LC-ωPBE-D3(BJ)/SMD//B3LYP-D4 gives H3PO4-mediated Si–O bond scission in the SiO2 model cluster SiF3-OSi(OH)3 in water (microsolvated by 4 extra waters, 1 mol/L etchant, associative route) (remark: this method missed its lab check; the vibrations don't confirm a saddle) a free energy of TS5 (Si-O bond breaking) at 25 °C with respect to the separated reactants of 38.7 kJ/mol.
PBE0-D3(BJ)/SMD//B3LYP-D4 predicts that Ge-N bond breaking by aqueous HCl etchant on surface-oxidized Ge nitride (surface cluster model GeF3-NHGe(OH)3) (reactants plus 3 explicit H2O, preformed etchant complex conc. 1 M, associative mechanism) (remark: this method missed its lab check; no saddle was found, so a constrained structure stands in for it) has a free energy of TS5 (Ge-N bond breaking) at 25 °C with respect to the separated reactants of -14.4 kJ/mol.